Within PET-OMAD-S (machine-learned potential), TiWO₅ (Amm2) is found to have a minimum optical phonon frequency ω_min at the Γ point (imaginary modes negative) of -354.0 1/cm.
CdCuCl₄ (I4̄) was studied in DFT-PBEsol, where its formation energy equals -0.77 eV/atom.
Within DFT-PBE, Cu₂NCl (P3m1) (remark: doubtful: it includes the strain energy of another functional's geometry) is found to have a formation energy of 0.33 eV/atom.
Within DFT (LDA), Pb₂InVO₆ (Pmm2) (+2% equibiaxial strain in (001)) is found to have an energy difference ΔE with respect to the unstrained lattice of 5.530 meV atom⁻¹ and an average in-plane stress (σxx + σyy)/2 (tensile > 0) of 3.052 GPa.